Computed values

[MACE-MPA-0 (machine-learned potential)] CaF2-type Al2Pt, (311) surface plane, 14.2 Å film: surface energy = 1.50 J/m²
[PBEsol] In4PAs3 (space group R-3m), (10-10) surface, 5.7 Å film: surface energy = 0.52 J/m²
[EAM (force field)] tetragonal Pt4Mo (space group I4/mmm), (110) surface plane, 3.9 Å film: surface energy = 2.33 J/m²
[r2SCAN] cubic SnZnRhIr (space group F-43m), (110) surface plane, 11.0 Å film: surface energy = 1.26 J/m²